HSE06 predicts that C substituting for O in La5Sn3O (P63/mcm) (1 in 4) has a density of states within about 0.4 eV of the Fermi level of 0.359 states/eV per atom.
PBEsol predicts that Pd substituting for Al in TaCo2Al (Fm-3m) (1 in 8) has a density of states within about 0.4 eV of the Fermi level of 0.605 states/eV per atom, a spin polarisation near the Fermi level of 12.23 %, a net spin moment of the cell of 12.44 μB and a largest spin moment on one atom of 0.869 μB.
N12 gives Nb_{Al} (site 2 of 3) in MoAl₅ intermetallic (P6₃22) (1/40 substitution) a density of states within about 0.4 eV of the Fermi level of 0.260 states/eV per atom.
HSE06 predicts that the lanthanum nickel gold germanide La₂NiAu₃Ge₄ (P4̄m2) has a density of states within about 0.4 eV of the Fermi level of 0.358 states/eV per atom.
r2SCAN predicts that ordered Mg₀.₅Zn₀.₅Ni₂ (F4̄3m) has a density of states within about 0.4 eV of the Fermi level of 0.904 states/eV per atom.
HSE06 gives Cd_{Ni} in beta1-trinickel silicide (1/24 substitution) a density of states within about 0.4 eV of the Fermi level of 0.229 states/eV per atom.
LDA gives In3S4 (Fd-3m) a density of states within about 0.4 eV of the Fermi level of 0.312 states/eV per atom.
HISS gives C_{N} in calcium nitride Ca₃N (P6₃/mcm) (1/6 substitution) a density of states within about 0.4 eV of the Fermi level of 0.373 states/eV per atom.
r2SCAN predicts that Ba7In3O2 (P2/m) has a density of states within about 0.4 eV of the Fermi level of 0.573 states/eV per atom.
HSE06 predicts that Sn_{Pd} in 1T-palladium diselenide (1/9 substitution) has a density of states within about 0.4 eV of the Fermi level of 0.270 states/eV per atom.
SG4 predicts that Ir_{Ru} in MoRu₄Al₃ intermetallic (I4/mmm) (1/16 substitution) (remark: doubtful) has a density of states within about 0.4 eV of the Fermi level of 0.415 states/eV per atom.
r2SCAN gives ZrNb2N (P4/nmm) a density of states within about 0.4 eV of the Fermi level of 0.730 states/eV per atom.
r2SCAN predicts that Au_{Ru} (8-fold site) in NbRu₂RhAl₂ intermetallic (P4mm) (1/8 substitution) has a density of states within about 0.4 eV of the Fermi level of 0.452 states/eV per atom.
PBEsol gives Cd_{Ga} in Sc₃Rh₄Ga intermetallic (R3̄m) (1/4 substitution) a density of states within about 0.4 eV of the Fermi level of 0.303 states/eV per atom.
r2SCAN gives Bᵢ⁰ in Y₆Ge₂As₃Se (P1̄) (simulation box of 36 atoms) a density of states within about 0.4 eV of the Fermi level of 0.227 states/eV per atom.
HSEsol predicts that the iron cobalt boride Fe₅Co₃B₈ (Pm) has a density of states within about 0.4 eV of the Fermi level of 0.248 states/eV per atom, a spin polarisation near the Fermi level of -25.04 % and a largest spin moment on one atom of 2.730 μB.
LDA gives Hf substituting for Ca in CaTiNbIr2 (I-4m2) (1 in 5) a density of states within about 0.4 eV of the Fermi level of 0.669 states/eV per atom.
PBEsol gives V_{P}⁰ (site 3 of 4) in ordered Hf₀.₂₅Zr₀.₇₅P (P3m1) (simulation box of 32 atoms) a density of states within about 0.4 eV of the Fermi level of 0.401 states/eV per atom.
HSE12s predicts that the rubidium titanium selenide RbTi₅Se₈ (C2/m) has a density of states within about 0.4 eV of the Fermi level of 0.352 states/eV per atom.
r2SCAN+D3(BJ) gives W₃ReS₇Se (P3m1) a density of states within about 0.4 eV of the Fermi level of 0.208 states/eV per atom.
r2SCAN+SOC predicts that V_{Zr}⁰ (site 2 of 5) in hafnium zirconium niobium nitride HfZr₅NbN₇ (R3m) (simulation box of 42 atoms) has a density of states within about 0.4 eV of the Fermi level of 0.295 states/eV per atom.
r2SCAN+rVV10 gives Co_{Cr}⁰ in TiCrCo₂ intermetallic (P4/mmm) (simulation box of 32 atoms) (remark: doubtful) a density of states within about 0.4 eV of the Fermi level of 0.491 states/eV per atom, a spin polarisation near the Fermi level of 42.95 %, a net spin moment of the cell of 33.01 μB and a largest spin moment on one atom of 2.539 μB.
PBEsol predicts that V_{Rh}⁰ in Ta₂Nb₅Rh intermetallic (I4/mmm) (simulation box of 32 atoms) has a density of states within about 0.4 eV of the Fermi level of 0.924 states/eV per atom.
HSE06 gives Ag_{Pd}⁰ in palladium silver selenide Pd₂AgSe₄ (Fd3̄m) (simulation box of 56 atoms) a density of states within about 0.4 eV of the Fermi level of 0.389 states/eV per atom.
r2SCAN gives a neutral H interstitial in SrPtGa6 (P4/mmm) (32-atom cell) a density of states within about 0.4 eV of the Fermi level of 0.264 states/eV per atom.
PBEsol gives Zr6PdSn2 (P31m) a density of states within about 0.4 eV of the Fermi level of 0.976 states/eV per atom.
r2SCAN gives the gadolinium tin oxide GdSnO (P4/nmm) (remark: doubtful) a density of states within about 0.4 eV of the Fermi level of 0.212 states/eV per atom.
MGGAC predicts that Fe₁₂B₅Si (Immm) has a density of states within about 0.4 eV of the Fermi level of 0.544 states/eV per atom, a spin polarisation near the Fermi level of -39.48 % and a largest spin moment on one atom of 2.750 μB.
r2SCAN gives CaCu₃ intermetallic (R3̄m) a density of states within about 0.4 eV of the Fermi level of 0.381 states/eV per atom.
HSE06 gives the strontium magnesium aluminum silicide SrMgAlSi₃ (P3m1) a density of states within about 0.4 eV of the Fermi level of 0.293 states/eV per atom.
vdW-DF3-opt2 predicts that KRbNbBr₂I₄ (C2) has a density of states within about 0.4 eV of the Fermi level of 0.775 states/eV per atom.
LDA gives V_{Sc}⁰ in Sc₂Zn₂Sn intermetallic (P4/mbm) (simulation box of 30 atoms) a density of states within about 0.4 eV of the Fermi level of 0.642 states/eV per atom.